HSE06 on r²SCAN geometries run on InGaZnO₄ (amorphous, low density, 5.53 g/cm³), In atom (neighbours O at 2.12, 2.14, 2.16, 2.17 and 2.32 Å; nearest metal Zn at 3.07 Å; 5.14 Å from the defect) at an O vacancy with one H 2.6 Å away (charge 0; as H on metal; the missing O was bonded to 4 In; the metals nearest to the vacant site are In at 2.1 Å, In at 2.2 Å, In at 2.6 Å, In at 2.7 Å and Ga at 3.6 Å) (remark: not checked against measurements; a learned potential made the glass; this method's Ga and In couplings were 30 to 70% too small in two measured radicals; the isotropic part lacks core polarization; this form is never the stable one in HSE06) finished: Fermi contact term for ¹¹⁵In = 17.4 MHz, A_min(¹¹⁵In) (hyperfine principal value of smallest magnitude) = 16.7 MHz, principal ¹¹⁵In hyperfine coupling constant of intermediate magnitude = 17.1 MHz, ¹¹⁵In A-tensor principal value (largest by absolute value) = 18.3 MHz
LAK on r²SCAN geometries run on amorphous indium gallium zinc oxide with an atomic ratio of In:Ga:Zn = 2:3:1, In atom (neighbours O at 2.09, 2.11, 2.13, 2.21 and 2.32 Å; nearest metal In at 2.99 Å; 1.93 Å from the defect) at an O vacancy with one H 3.3 Å away (charge 0; as H on metal; the missing O was bonded to 2 In, 1 Ga and 1 Zn; the metals nearest to the vacant site are In at 1.9 Å, In at 2.0 Å, In at 2.6 Å, In at 2.8 Å and Ga at 3.4 Å) (remark: not checked against measurements; a learned potential made the glass; the isotropic part lacks core polarization; this form is never the stable one in HSE06) finished: Fermi contact term for ¹¹⁵In = 768 MHz, A_min(¹¹⁵In) (hyperfine principal value of smallest magnitude) = 718 MHz, principal ¹¹⁵In hyperfine coupling constant of intermediate magnitude = 719 MHz, ¹¹⁵In A-tensor principal value (largest by absolute value) = 866 MHz
r2SCAN meta-GGA run on amorphous indium gallium zinc oxide with an atomic ratio of In:Ga:Zn = 2:1:1, In atom (neighbours O at 2.08, 2.18, 2.21, 2.28 and 2.31 Å; H at 2.02 Å; nearest metal Zn at 2.96 Å; 2.02 Å from the defect) at an O vacancy with one H 2.0 Å away (charge 0; as H on metal; the missing O was bonded to 2 In and 2 Zn; the metals nearest to the vacant site are In at 2.1 Å, In at 2.2 Å, Zn at 2.2 Å, Zn at 2.4 Å and Zn at 3.4 Å) (remark: not checked against measurements; a learned potential made the glass; it may ionize in a larger cell; this method's Ga and In couplings were 30 to 70% too small in two measured radicals; the isotropic part lacks core polarization; this form is never the stable one in HSE06) finished: Fermi contact term for ¹¹⁵In = 244 MHz, A_min(¹¹⁵In) (hyperfine principal value of smallest magnitude) = 234 MHz, principal ¹¹⁵In hyperfine coupling constant of intermediate magnitude = 234 MHz, ¹¹⁵In A-tensor principal value (largest by absolute value) = 262 MHz